Relaxed structures from a DFT study of Mn on Zn's site in MgZn7Se8 (F-43m)

They can include metastable forms and reference structures, such as a clean host or a free molecule. Learned potentials proposed many of the starting structures, and made any amorphous part.

A periodic cell (Mg4MnSe32Zn27, charge +3, net moment 2 μB), relaxed in r2SCAN with forces of up to 0.12 eV/Å left:
64
Lattice="0 11.4043 0 -11.4043 0 0 0 0 11.4043" pbc="T T T"
Zn -2.848 2.838 0.001
Zn -2.854 8.547 0.027
Zn -8.566 8.555 0.001
Se -4.278 1.429 1.415
Se -1.42 4.272 1.413
Se -9.975 7.126 1.415
Se -7.131 9.983 1.413
Se -9.936 1.467 1.452
Se -7.155 4.249 1.451
Se -4.241 7.163 1.476
Se -1.452 9.952 1.454
Zn -5.734 2.829 2.836
Zn -0.009 2.833 2.838
Zn -8.575 5.67 2.836
Zn -2.827 5.71 2.834
Zn -0.018 8.541 2.836
Zn -5.694 8.577 2.834
Zn -8.571 11.394 2.838
Zn -2.862 11.385 2.836
Se -7.171 1.455 4.229
Se -9.949 4.233 4.229
Se -1.454 7.167 4.238
Se -4.237 9.95 4.238
Se -1.429 1.423 4.262
Se -4.242 4.257 4.254
Se -7.147 7.162 4.254
Se -9.98 9.974 4.262
Mg -5.704 0.012 5.697
Zn -8.572 2.832 5.674
Zn -2.828 2.822 5.736
Mg -11.393 5.701 5.697
Mn -5.686 5.718 5.697
Zn -8.581 8.576 5.736
Zn -2.826 8.579 5.682
Zn -0.013 11.389 5.696
Se -9.981 1.422 7.105
Se -7.137 4.267 7.128
Se -4.239 7.165 7.139
Se -1.416 9.988 7.131
Se -4.231 1.454 7.166
Se -1.446 4.243 7.152
Se -9.95 7.173 7.166
Se -7.16 9.958 7.152
Zn -0.001 2.831 8.547
Zn -8.573 11.4 8.548
Zn -5.683 2.823 8.567
Zn -8.581 5.721 8.568
Zn -2.822 5.671 8.569
Zn -5.733 8.582 8.57
Zn -0.009 8.556 8.575
Zn -2.848 11.394 8.575
Se -1.456 1.466 9.939
Se -4.24 4.242 9.93
Se -7.162 7.165 9.93
Se -9.939 9.948 9.94
Se -7.134 1.426 9.964
Se -9.977 4.269 9.965
Se -1.427 7.134 9.983
Se -4.269 9.975 9.984
Mg -11.398 0.007 11.4
Zn -5.721 -0.001 11.394
Zn -8.559 2.843 11.396
Mg -5.701 5.703 11.395
Zn 0 5.682 11.394

A periodic cell (Mg4MnSe32Zn27, charge +3, net moment 4 μB), relaxed in r2SCAN:
64
Lattice="0 11.4043 0 -11.4043 0 0 0 0 11.4043" pbc="T T T"
Zn -8.573 2.831 -0.001
Zn -2.843 8.56 0
Se -4.27 1.426 1.418
Se -7.163 4.241 1.442
Se -1.422 4.271 1.417
Se -9.978 7.134 1.418
Se -7.132 9.982 1.417
Se -1.449 9.955 1.449
Se -9.943 1.461 1.463
Se -4.226 7.178 1.45
Zn -5.738 2.822 2.822
Zn -0.002 2.841 2.842
Zn -8.582 5.666 2.822
Zn -2.822 5.726 2.816
Zn -5.678 8.581 2.816
Zn -0.011 8.555 2.836
Zn -8.562 11.401 2.842
Zn -2.848 11.392 2.836
Se -7.167 1.461 4.235
Se -9.943 4.237 4.235
Se -4.239 4.264 4.24
Se -7.14 7.165 4.24
Se -1.448 7.173 4.231
Se -4.231 9.956 4.231
Se -1.423 1.427 4.266
Se -9.977 9.98 4.266
Mg -5.698 0.004 5.692
Zn -8.581 2.823 5.69
Zn -2.829 2.82 5.738
Mg -11.4 5.706 5.692
Mn -5.685 5.718 5.682
Zn -8.584 8.575 5.738
Zn -2.827 8.577 5.668
Zn -0.011 11.393 5.707
Se -9.981 1.422 7.13
Se -7.137 4.267 7.141
Se -4.243 7.161 7.139
Se -1.422 9.982 7.127
Se -4.24 1.464 7.168
Se -1.448 4.248 7.159
Se -9.94 7.164 7.167
Se -7.156 9.955 7.159
Zn -5.7 2.819 8.584
Zn -0.017 2.831 8.559
Zn -8.585 5.703 8.584
Zn -2.827 5.669 8.583
Zn -0.005 8.549 8.551
Zn -5.735 8.577 8.584
Zn -8.573 11.386 8.559
Zn -2.854 11.398 8.551
Se -1.466 1.456 9.938
Se -4.238 4.24 9.942
Se -7.164 7.165 9.942
Se -9.947 9.938 9.938
Se -7.139 1.417 9.978
Se -9.987 4.264 9.978
Se -1.419 7.138 9.977
Se -4.266 9.984 9.977
Mg -11.4 0.004 11.395
Zn -2.853 2.837 11.396
Mg -5.697 5.707 11.401
Zn -0.009 5.688 11.402
Zn -8.566 8.551 11.396
Zn -5.716 11.395 11.401

A periodic cell (Mg4MnSe32Zn27, charge +1, net moment 4 μB), relaxed in r2SCAN with forces of up to 0.10 eV/Å left:
64
Lattice="0 11.4043 0 -11.4043 0 0 0 0 11.4043" pbc="T T T"
Se -4.271 1.421 1.418
Se -7.162 4.242 1.449
Se -1.417 4.27 1.412
Se -9.983 7.133 1.418
Se -4.233 7.171 1.449
Se -7.134 9.986 1.411
Se -1.452 9.951 1.445
Se -9.942 1.461 1.462
Zn -5.724 2.827 2.83
Zn -0.002 2.843 2.846
Zn -8.576 5.681 2.83
Zn -2.825 5.715 2.82
Zn -5.689 8.579 2.82
Zn -0.009 8.56 2.84
Zn -8.561 11.401 2.846
Zn -2.844 11.394 2.84
Se -7.166 1.459 4.237
Se -9.945 4.238 4.238
Se -4.222 4.242 4.245
Se -7.162 7.183 4.245
Se -1.452 7.166 4.231
Se -4.238 9.952 4.231
Se -1.417 1.416 4.266
Se -9.988 9.987 4.266
Mg -5.696 0.004 5.694
Zn -8.583 2.821 5.697
Zn -2.822 2.814 5.723
Mg -11.401 5.708 5.695
Mn -5.686 5.719 5.687
Zn -8.591 8.582 5.723
Zn -2.821 8.583 5.674
Zn -0.003 11.4 5.703
Se -9.987 1.417 7.135
Se -7.152 4.252 7.149
Se -1.419 9.985 7.13
Se -4.241 1.458 7.165
Se -1.45 4.244 7.158
Se -9.946 7.162 7.165
Se -4.23 7.175 7.155
Se -7.16 9.954 7.157
Zn 0 8.553 8.548
Zn -2.851 11.403 8.548
Zn -5.706 2.82 8.573
Zn -0.01 2.836 8.554
Zn -8.584 5.697 8.574
Zn -2.831 5.672 8.575
Zn -5.732 8.573 8.575
Zn -8.567 11.393 8.555
Se -1.462 1.454 9.94
Se -4.244 4.235 9.943
Se -7.169 7.16 9.943
Se -9.949 9.941 9.94
Se -7.14 1.416 9.98
Se -9.988 4.263 9.98
Se -1.42 7.135 9.975
Se -4.269 9.983 9.975
Mg -11.398 0.006 11.397
Zn -8.567 2.836 11.403
Zn -2.849 2.84 11.397
Mg -5.696 5.708 11.4
Zn -0.002 5.69 11.398
Zn -8.563 8.554 11.396
Zn -2.844 8.559 11.4
Zn -5.714 11.401 11.398

A periodic cell (Mg4MnSe32Zn27, charge -1, net moment 2 μB), relaxed in r2SCAN:
64
Lattice="0 11.4043 0 -11.4043 0 0 0 0 11.4043" pbc="T T T"
Zn -8.531 2.866 0.021
Zn -2.872 8.537 0.001
Se -4.279 1.412 1.406
Se -1.421 4.262 1.42
Se -9.984 7.133 1.41
Se -7.141 9.985 1.419
Se -1.461 9.952 1.433
Se -9.939 1.468 1.457
Se -7.146 4.263 1.469
Se -4.243 7.162 1.473
Zn -0.003 8.566 2.831
Zn -2.863 11.389 2.848
Zn -8.539 0.02 2.862
Zn -11.392 2.855 2.868
Zn -5.656 2.877 2.864
Zn -2.853 5.675 2.869
Zn -8.532 5.752 2.871
Zn -5.742 8.539 2.873
Se -7.149 1.481 4.242
Se -9.929 4.254 4.243
Se -1.447 7.171 4.23
Se -4.243 9.946 4.239
Se -1.417 1.414 4.267
Se -4.255 4.286 4.281
Se -7.12 7.14 4.297
Se -9.989 10.001 4.264
Mg -5.692 0.014 5.697
Zn -8.55 2.863 5.739
Zn -2.849 2.873 5.669
Mg -11.394 5.712 5.696
Mn -5.739 5.656 5.691
Zn -2.872 8.527 5.719
Zn -8.551 8.558 5.666
Zn -0.02 11.397 5.709
Se -9.985 1.409 7.131
Se -7.148 4.269 7.149
Se -4.291 7.089 7.078
Se -1.437 9.973 7.129
Se -4.234 1.472 7.157
Se -1.442 4.247 7.154
Se -9.938 7.17 7.158
Se -7.155 9.955 7.15
Zn -11.394 2.852 8.546
Zn -5.734 2.855 8.536
Zn -8.557 5.675 8.543
Zn -2.875 5.718 8.516
Zn -5.675 8.519 8.501
Zn -0.011 8.535 8.546
Zn -8.54 11.389 8.552
Zn -2.87 11.403 8.55
Se -1.457 1.456 9.937
Se -4.246 4.242 9.932
Se -7.154 7.161 9.93
Se -9.95 9.938 9.937
Se -7.13 1.42 9.987
Se -9.981 4.271 9.99
Se -1.433 7.121 9.975
Se -4.285 9.966 9.964
Mg -11.392 0.008 11.396
Zn -2.867 2.845 11.389
Mg -5.691 5.71 11.4
Zn -0.018 5.688 11.399
Zn -8.544 8.541 11.386
Zn -5.71 11.38 11.399

A periodic cell (Mg4MnSe32Zn27, charge -1, net moment 4 μB), relaxed in r2SCAN:
64
Lattice="0 11.4043 0 -11.4043 0 0 0 0 11.4043" pbc="T T T"
Zn -8.545 2.858 -0.001
Se -4.272 1.412 1.408
Se -1.419 4.261 1.413
Se -9.994 7.132 1.403
Se -7.14 9.984 1.414
Se -9.938 1.465 1.454
Se -7.156 4.249 1.457
Se -4.236 7.165 1.46
Se -1.457 9.948 1.451
Zn -8.553 0.001 2.848
Zn -5.686 2.841 2.824
Zn 0 2.846 2.848
Zn -8.57 5.717 2.821
Zn -2.834 5.686 2.834
Zn -5.716 8.564 2.834
Zn 0 8.557 2.839
Zn -2.848 11.401 2.843
Se -7.156 1.467 4.234
Se -9.94 4.246 4.234
Se -4.24 4.241 4.241
Se -7.168 7.162 4.238
Se -1.457 7.164 4.234
Se -4.239 9.942 4.237
Se -1.414 1.412 4.267
Se -9.992 9.994 4.265
Mg -5.697 0.004 5.698
Zn -8.582 2.822 5.708
Zn -2.828 2.838 5.687
Mg -11.4 5.706 5.699
Mn -5.724 5.683 5.712
Zn -8.569 8.579 5.684
Zn -2.836 8.563 5.709
Zn -0.005 11.4 5.712
Se -9.989 1.413 7.136
Se -1.42 9.984 7.137
Se -4.237 1.466 7.158
Se -7.181 4.226 7.173
Se -1.458 4.247 7.154
Se -9.938 7.168 7.157
Se -4.243 7.159 7.155
Se -7.156 9.944 7.152
Zn -0.002 2.855 8.542
Zn -8.546 11.4 8.542
Zn -5.719 2.824 8.574
Zn -8.58 5.689 8.576
Zn -2.834 5.711 8.558
Zn -5.688 8.572 8.556
Zn -0.002 8.551 8.554
Zn -2.853 11.402 8.554
Se -1.455 1.46 9.937
Se -4.241 4.244 9.935
Se -7.157 7.166 9.934
Se -9.943 9.948 9.937
Se -7.141 1.414 9.986
Se -9.989 4.263 9.985
Se -1.417 7.132 9.984
Se -4.272 9.989 9.986
Mg -11.4 0.003 11.402
Zn -2.853 2.844 11.397
Mg -5.697 5.707 11.4
Zn -0.009 5.684 11.397
Zn -8.556 8.551 11.397
Zn -2.848 8.556 11.4
Zn -5.717 11.399 11.401

A periodic cell (Mg4MnSe32Zn27, net moment 5 μB), relaxed in r2SCAN with forces of up to 0.10 eV/Å left:
64
Lattice="0 11.4043 0 -11.4043 0 0 0 0 11.4043" pbc="T T T"
Zn -8.559 2.848 0.001
Zn -2.843 8.554 0.003
Se -4.265 1.414 1.41
Se -7.159 4.243 1.448
Se -1.41 4.265 1.406
Se -9.993 7.135 1.415
Se -1.45 9.948 1.449
Se -7.14 9.991 1.405
Se -9.942 1.46 1.456
Se -4.236 7.166 1.456
Zn -11.397 2.848 2.848
Zn -5.709 2.823 2.822
Zn -8.574 5.697 2.823
Zn -2.834 5.687 2.822
Zn -5.703 8.58 2.82
Zn -8.566 11.397 2.848
Zn -2.844 11.393 2.841
Zn -0.018 8.546 2.85
Se -7.168 1.455 4.234
Se -9.941 4.241 4.239
Se -4.233 4.225 4.226
Se -7.174 7.178 4.221
Se -1.469 7.158 4.239
Se -4.238 9.947 4.236
Se -1.411 1.414 4.259
Se -9.995 9.983 4.264
Mg -5.697 0.006 5.696
Zn -8.576 2.822 5.705
Zn -2.829 2.822 5.695
Mg -11.399 5.708 5.696
Mn -5.698 5.71 5.7
Zn -8.574 8.576 5.7
Zn -2.832 8.576 5.706
Zn 0 11.403 5.699
Se -9.992 1.418 7.134
Se -1.462 4.249 7.149
Se -1.409 9.991 7.133
Se -4.238 1.461 7.161
Se -7.168 4.229 7.168
Se -9.937 7.162 7.16
Se -4.231 7.183 7.181
Se -7.16 9.952 7.155
Zn -0.017 2.856 8.543
Zn -11.397 8.549 8.548
Zn -8.561 11.396 8.549
Zn -2.849 0.001 8.551
Zn -5.708 2.82 8.578
Zn -8.576 5.689 8.574
Zn -2.83 5.701 8.574
Zn -5.713 8.583 8.582
Se -1.457 1.46 9.937
Se -4.241 4.24 9.94
Se -7.168 7.162 9.942
Se -9.947 9.945 9.94
Se -7.143 1.413 9.985
Se -9.992 4.264 9.982
Se -1.411 7.138 9.983
Se -4.262 9.991 9.987
Mg -11.399 0.006 11.397
Zn -2.85 2.846 11.394
Mg -5.697 5.708 11.398
Zn 0.001 5.7 11.399
Zn -8.566 8.549 11.399
Zn -5.704 11.403 11.4

A periodic cell (Mg4MnSe32Zn27, charge +2, net moment 3 μB), relaxed in r2SCAN:
64
Lattice="0 11.4043 0 -11.4043 0 0 0 0 11.4043" pbc="T T T"
Zn -2.842 8.561 0.001
Se -4.271 1.423 1.417
Se -7.165 4.24 1.443
Se -1.425 4.271 1.418
Se -9.981 7.133 1.417
Se -4.233 7.171 1.445
Se -7.133 9.979 1.417
Se -1.45 9.953 1.444
Se -9.945 1.458 1.462
Zn -5.739 2.82 2.821
Zn -0.004 2.842 2.842
Zn -8.584 5.666 2.821
Zn -2.823 5.731 2.817
Zn -5.673 8.581 2.817
Zn -0.009 8.56 2.836
Zn -8.562 11.399 2.842
Zn -2.843 11.395 2.835
Se -7.166 1.458 4.236
Se -9.946 4.238 4.236
Se -4.244 4.264 4.241
Se -7.14 7.16 4.241
Se -1.451 7.171 4.23
Se -4.233 9.953 4.23
Se -1.424 1.423 4.266
Se -9.981 9.979 4.266
Mg -5.695 0.001 5.691
Zn -8.581 2.823 5.688
Zn -2.827 2.818 5.738
Mg -11.403 5.709 5.691
Mn -5.685 5.719 5.684
Zn -8.586 8.577 5.737
Zn -2.823 8.581 5.67
Zn -0.003 11.401 5.714
Se -9.981 1.423 7.131
Se -7.137 4.268 7.137
Se -4.244 7.16 7.141
Se -1.422 9.981 7.128
Se -4.242 1.458 7.164
Se -1.45 4.245 7.158
Se -9.945 7.162 7.163
Se -7.159 9.953 7.158
Zn -5.694 2.82 8.582
Zn -0.008 2.832 8.561
Zn -8.584 5.71 8.582
Zn -2.825 5.668 8.585
Zn -5.737 8.579 8.585
Zn -0.003 8.555 8.554
Zn -8.571 11.395 8.561
Zn -2.848 11.4 8.554
Se -1.465 1.456 9.939
Se -4.24 4.239 9.943
Se -7.165 7.163 9.943
Se -9.947 9.939 9.94
Se -7.14 1.419 9.975
Se -9.985 4.264 9.975
Se -1.42 7.136 9.977
Se -4.268 9.983 9.977
Mg -11.399 0.005 11.395
Zn -8.573 2.831 11.4
Zn -2.849 2.84 11.399
Mg -5.696 5.708 11.4
Zn -0.003 5.682 11.4
Zn -8.564 8.555 11.399
Zn -5.722 11.4 11.4

A periodic cell (Mg4MnSe32Zn27, charge +3, atomic moments summing to 2.3 μB), relaxed in r2SCAN:
64
Lattice="0 11.4043 0 -11.4043 0 0 0 0 11.4043" pbc="T T T"
Mg 0 0.005 0.001
Se -4.286 1.422 1.422
Se -1.451 4.305 1.421
Se -9.975 7.144 1.424
Se -1.457 9.948 1.442
Se -7.13 9.971 1.417
Se -9.895 1.465 1.467
Se -7.138 4.251 1.45
Se -4.236 7.178 1.458
Mn -11.402 2.865 2.843
Zn -8.51 5.735 2.817
Zn -0.029 8.551 2.842
Zn -2.874 11.372 2.823
Zn -5.714 2.833 2.856
Zn -2.891 5.731 2.893
Zn -5.7 8.554 2.865
Zn -8.532 11.365 2.888
Se -7.161 1.456 4.242
Se -9.893 4.257 4.22
Se -1.466 7.173 4.243
Se -4.234 9.944 4.239
Se -1.439 1.424 4.263
Se -4.291 4.281 4.276
Se -7.121 7.144 4.282
Se -9.984 9.967 4.269
Zn -8.525 2.817 5.731
Zn -2.881 2.872 5.719
Zn -5.718 5.701 5.724
Mg 0 5.716 5.691
Zn -2.868 8.541 5.715
Zn -8.556 8.556 5.728
Zn -11.385 11.371 5.717
Mg -5.693 11.402 5.707
Se -9.986 1.433 7.121
Se -1.449 4.25 7.139
Se -7.135 4.286 7.139
Se -4.284 7.133 7.134
Se -1.435 9.986 7.12
Se -4.228 1.459 7.162
Se -9.943 7.168 7.162
Se -7.155 9.949 7.159
Zn -5.686 2.841 8.546
Zn -0.028 2.848 8.548
Zn -2.842 5.712 8.54
Zn -0.01 8.563 8.546
Zn -8.571 5.716 8.569
Zn -5.723 8.548 8.567
Zn -8.545 11.389 8.552
Zn -2.86 11.395 8.566
Se -1.458 1.467 9.945
Se -4.223 4.25 9.927
Se -7.167 7.164 9.947
Se -9.944 9.955 9.931
Se -7.121 1.429 9.965
Se -9.983 4.276 9.981
Se -1.42 7.135 9.97
Se -4.281 9.976 9.973
Zn -2.884 2.819 11.388
Zn -8.521 2.871 11.383
Zn -11.386 5.721 11.393
Mg -5.685 5.705 11.393
Zn -8.571 8.548 11.385
Zn -2.858 8.552 11.389
Zn -5.719 11.385 11.397

A periodic cell (Mg4MnSe32Zn27, charge +3, atomic moments summing to 3.8 μB), relaxed in r2SCAN:
64
Lattice="0 11.4043 0 -11.4043 0 0 0 0 11.4043" pbc="T T T"
Zn -2.851 8.562 0.001
Se -4.279 1.42 1.422
Se -7.139 4.26 1.445
Se -1.445 4.319 1.386
Se -9.969 7.142 1.418
Se -7.131 9.976 1.417
Se -9.896 1.475 1.453
Se -4.229 7.18 1.461
Se -1.454 9.956 1.46
Zn -5.706 2.856 2.835
Mn -0.014 2.868 2.833
Zn -8.522 5.73 2.814
Zn -0.017 8.546 2.837
Zn -2.883 11.371 2.844
Zn -2.885 5.728 2.89
Zn -5.71 8.55 2.861
Zn -8.528 11.37 2.892
Se -7.148 1.469 4.236
Se -9.899 4.248 4.229
Se -1.453 7.169 4.24
Se -4.239 9.932 4.247
Se -1.441 1.412 4.296
Se -4.279 4.278 4.282
Se -7.13 7.138 4.281
Se -9.982 9.973 4.274
Zn -8.527 2.812 5.737
Zn -2.884 2.855 5.737
Zn -5.717 5.704 5.711
Mg -0.003 5.708 5.703
Zn -8.563 8.549 5.72
Zn -2.862 8.536 5.71
Zn -11.402 11.368 5.736
Mg -5.694 11.402 5.705
Se -9.978 1.428 7.136
Se -7.129 4.288 7.133
Se -4.279 7.13 7.131
Se -1.435 9.972 7.133
Se -4.239 1.458 7.179
Se -1.453 4.247 7.154
Se -9.943 7.169 7.162
Se -7.161 9.95 7.156
Zn -2.853 5.699 8.542
Zn -5.717 8.553 8.549
Zn -5.707 2.844 8.555
Zn -0.017 2.855 8.553
Zn -8.555 5.724 8.551
Zn -0.007 8.551 8.553
Zn -8.559 11.381 8.554
Zn -2.861 11.391 8.564
Se -1.457 1.463 9.937
Se -4.232 4.248 9.931
Se -7.156 7.173 9.939
Se -9.945 9.948 9.94
Se -7.129 1.424 9.972
Se -9.968 4.287 9.963
Se -1.43 7.138 9.972
Se -4.278 9.975 9.979
Mg -0.007 0.001 11.398
Zn -2.885 2.815 11.376
Zn -8.522 2.885 11.371
Zn -11.384 5.732 11.367
Mg -5.687 5.718 11.39
Zn -8.562 8.55 11.38
Zn -5.717 11.388 11.396

A periodic cell (Mg4MnSe32Zn27, charge +1, atomic moments summing to 3.8 μB), relaxed in r2SCAN:
64
Lattice="0 11.4043 0 -11.4043 0 0 0 0 11.4043" pbc="T T T"
Se -4.281 1.424 1.424
Se -7.145 4.256 1.446
Se -1.463 4.331 1.388
Se -9.974 7.138 1.417
Se -7.123 9.971 1.417
Se -9.88 1.445 1.453
Se -4.246 7.184 1.451
Se -1.451 9.953 1.461
Zn -5.706 2.86 2.845
Mn -0.005 2.87 2.835
Zn -8.521 5.733 2.822
Zn -0.003 8.552 2.847
Zn -2.882 11.374 2.846
Zn -2.891 5.733 2.863
Zn -5.706 8.554 2.855
Zn -8.525 11.366 2.879
Se -7.144 1.457 4.242
Se -1.458 7.165 4.236
Se -1.453 1.402 4.302
Se -9.885 4.261 4.253
Se -4.281 4.282 4.279
Se -7.127 7.138 4.284
Se -4.243 9.929 4.252
Se -9.979 9.973 4.281
Zn -8.529 2.814 5.73
Zn -2.883 2.854 5.727
Zn -5.709 5.705 5.705
Mg -0.009 5.708 5.698
Zn -2.855 8.54 5.709
Zn -8.558 8.554 5.714
Mg -5.691 11.399 5.707
Zn -0.009 11.375 5.723
Se -9.983 1.422 7.131
Se -7.128 4.285 7.131
Se -4.279 7.129 7.129
Se -1.436 9.972 7.137
Se -4.242 1.452 7.179
Se -1.453 4.241 7.153
Se -9.945 7.163 7.159
Se -7.16 9.948 7.159
Zn -2.848 5.702 8.538
Zn -8.558 11.392 8.549
Zn -5.707 2.843 8.552
Zn -0.003 2.857 8.553
Zn -8.562 5.711 8.553
Zn -5.712 8.554 8.55
Zn -0.007 8.554 8.55
Zn -2.854 11.396 8.569
Se -1.455 1.468 9.946
Se -4.241 4.25 9.927
Se -7.165 7.167 9.935
Se -9.946 9.949 9.941
Se -7.126 1.42 9.968
Se -9.975 4.282 9.975
Se -1.433 7.142 9.964
Se -4.278 9.977 9.978
Mg -0.002 0.004 11.403
Zn -2.884 2.834 11.382
Zn -8.524 2.872 11.378
Zn -11.399 5.733 11.374
Mg -5.693 5.718 11.389
Zn -8.557 8.555 11.389
Zn -2.848 8.565 11.403
Zn -5.71 11.396 11.399

A periodic cell (Mg4MnSe32Zn27, charge -1, atomic moments summing to 3.9 μB), relaxed in r2SCAN:
64
Lattice="0 11.4043 0 -11.4043 0 0 0 0 11.4043" pbc="T T T"
Se -9.898 1.433 1.423
Se -4.276 1.428 1.422
Se -1.467 4.318 1.382
Se -9.979 7.13 1.423
Se -4.249 7.182 1.449
Se -7.111 9.963 1.412
Se -7.157 4.253 1.452
Se -1.456 9.952 1.458
Zn -5.697 2.864 2.839
Zn -8.525 5.732 2.849
Zn -2.873 5.718 2.845
Zn -11.399 8.562 2.845
Zn -8.525 11.385 2.838
Mn -0.036 2.831 2.866
Zn -5.717 8.539 2.868
Zn -2.878 11.38 2.852
Se -7.152 1.464 4.238
Se -1.455 7.164 4.236
Se -1.486 1.37 4.332
Se -9.901 4.277 4.266
Se -4.276 4.281 4.276
Se -7.124 7.136 4.298
Se -4.253 9.926 4.253
Se -9.974 9.989 4.269
Mg -5.703 -0.001 5.703
Zn -2.879 2.849 5.728
Zn -8.529 2.863 5.717
Mg -11.397 5.711 5.708
Zn -5.694 5.709 5.705
Zn -2.85 8.541 5.71
Zn -8.55 8.573 5.699
Zn -0.003 11.381 5.726
Se -9.975 1.434 7.118
Se -7.113 4.288 7.14
Se -4.277 7.132 7.129
Se -1.432 9.966 7.139
Se -4.253 1.448 7.18
Se -1.457 4.244 7.155
Se -9.939 7.176 7.163
Se -7.157 9.948 7.16
Zn -8.55 0.006 8.534
Zn -11.4 2.859 8.545
Zn -2.845 5.71 8.536
Zn -5.701 8.559 8.547
Zn -5.719 2.834 8.563
Zn -8.561 5.702 8.556
Zn -0.013 8.543 8.562
Zn -2.85 11.395 8.565
Se -1.455 1.466 9.942
Se -4.252 4.252 9.922
Se -7.161 7.166 9.939
Se -9.939 9.942 9.928
Se -7.124 1.406 9.971
Se -9.98 4.281 9.977
Se -1.442 7.137 9.97
Se -4.277 9.977 9.975
Zn -8.524 2.858 11.375
Zn -2.875 2.857 11.386
Mg -5.7 5.707 11.399
Zn -0.007 5.728 11.381
Zn -8.561 8.55 11.402
Zn -2.844 8.57 11.396
Mg -11.396 11.398 11.394
Zn -5.694 11.403 11.397

A periodic cell (Mg4MnSe32Zn27, atomic moments summing to 4.5 μB), relaxed in r2SCAN:
64
Lattice="0 11.4043 0 -11.4043 0 0 0 0 11.4043" pbc="T T T"
Se -9.882 1.425 1.425
Se -4.277 1.425 1.422
Se -1.482 4.33 1.372
Se -9.979 7.129 1.422
Se -4.252 7.186 1.446
Se -7.12 9.969 1.411
Se -7.149 4.251 1.451
Se -1.453 9.954 1.457
Zn -5.705 2.852 2.849
Mn -0.015 2.857 2.846
Zn -8.522 5.726 2.845
Zn -2.885 5.73 2.849
Zn -0.004 8.554 2.849
Zn -5.71 8.555 2.852
Zn -8.526 11.375 2.862
Zn -2.879 11.376 2.854
Se -7.153 1.458 4.243
Se -1.458 7.16 4.237
Se -1.477 1.381 4.321
Se -9.882 4.277 4.277
Se -4.277 4.279 4.277
Se -7.118 7.143 4.286
Se -4.25 9.927 4.252
Se -9.979 9.977 4.279
Mg -5.696 -0.001 5.703
Zn -8.526 2.839 5.731
Zn -2.879 2.847 5.731
Mg -11.393 5.712 5.703
Zn -5.701 5.705 5.704
Zn -2.85 8.541 5.704
Zn -8.555 8.556 5.711
Zn -0.01 11.381 5.725
Se -9.979 1.423 7.129
Se -7.12 4.291 7.136
Se -4.279 7.132 7.127
Se -1.436 9.968 7.137
Se -4.251 1.449 7.179
Se -1.454 4.245 7.152
Se -9.941 7.169 7.166
Se -7.158 9.949 7.157
Zn -2.847 5.704 8.537
Zn -5.71 2.85 8.551
Zn -0.004 2.853 8.552
Zn -8.56 5.706 8.557
Zn -11.403 8.555 8.551
Zn -5.709 8.555 8.551
Zn -8.554 11.395 8.551
Zn -2.85 11.4 8.565
Se -1.458 1.464 9.945
Se -4.252 4.256 9.92
Se -7.163 7.166 9.94
Se -9.941 9.941 9.937
Se -7.118 1.417 9.963
Se -9.979 4.28 9.977
Se -1.436 7.146 9.96
Se -4.279 9.979 9.975
Mg -11.393 -0.001 11.394
Zn -8.522 2.858 11.38
Zn -2.885 2.853 11.376
Mg -5.697 5.712 11.394
Zn -0.011 5.729 11.377
Zn -8.56 8.549 11.4
Zn -2.846 8.569 11.403
Zn -5.702 11.402 11.401

A periodic cell (Mg4MnSe32Zn27, charge +2, atomic moments summing to 3 μB), relaxed in r2SCAN:
64
Lattice="0 11.4043 0 -11.4043 0 0 0 0 11.4043" pbc="T T T"
Zn -2.845 8.562 0.002
Se -4.281 1.424 1.424
Se -9.903 1.468 1.449
Se -7.148 4.26 1.442
Se -1.446 4.314 1.387
Se -9.97 7.139 1.415
Se -7.13 9.974 1.417
Se -4.235 7.175 1.455
Se -1.453 9.953 1.461
Zn -5.706 2.865 2.836
Mn -0.012 2.87 2.833
Zn -8.521 5.733 2.818
Zn -0.006 8.546 2.839
Zn -2.881 11.372 2.842
Zn -2.887 5.729 2.889
Zn -5.702 8.552 2.865
Zn -8.53 11.368 2.891
Se -7.152 1.468 4.234
Se -9.902 4.253 4.236
Se -1.458 7.168 4.237
Se -4.241 9.934 4.249
Se -1.439 1.414 4.29
Se -4.282 4.277 4.279
Se -7.129 7.136 4.281
Se -9.984 9.971 4.274
Zn -8.529 2.812 5.739
Zn -2.881 2.859 5.736
Zn -5.709 5.708 5.712
Mg -0.011 5.71 5.705
Zn -2.86 8.541 5.714
Zn -8.556 8.552 5.719
Zn -11.397 11.371 5.736
Mg -5.694 11.402 5.704
Se -9.982 1.427 7.136
Se -7.129 4.286 7.132
Se -4.28 7.129 7.132
Se -1.437 9.973 7.132
Se -4.242 1.452 7.173
Se -1.455 4.242 7.155
Se -9.947 7.168 7.158
Se -7.161 9.95 7.156
Zn -2.847 5.701 8.545
Zn -5.702 2.838 8.554
Zn -0.006 2.862 8.559
Zn -8.556 5.724 8.55
Zn -5.713 8.555 8.551
Zn -0.012 8.553 8.552
Zn -8.555 11.385 8.555
Zn -2.861 11.389 8.563
Se -1.459 1.464 9.935
Se -4.236 4.248 9.931
Se -7.161 7.171 9.937
Se -9.948 9.948 9.939
Se -7.129 1.421 9.971
Se -9.969 4.287 9.965
Se -1.431 7.134 9.972
Se -4.28 9.973 9.979
Zn -2.886 2.813 11.375
Zn -8.522 2.884 11.372
Zn -11.379 5.732 11.372
Mg -5.691 5.717 11.39
Zn -8.558 8.555 11.383
Zn -5.71 11.393 11.399
Mg -0.011 11.402 11.395
